Simulation summary

Calculations on zinc diffusion by exchange with a vacancy in RhSi (rhodium monosilicide) (Pnma) (Si-site species + V_Si pair, cell setting with b < a < c) with r2SCAN yield a Q<sub>Bader</sub>(Zn), lowest-energy state of 0.40 e, a magnetic moment of Zn in the lowest-energy state of 0 Bohr magnetons, a relaxation volume in the lowest-energy state of -1.6 Å^3, a shortest Zn-Rh distance in the lowest-energy state of 2.51 Å and a shortest Zn-Si distance in the lowest-energy state of 2.58 Å.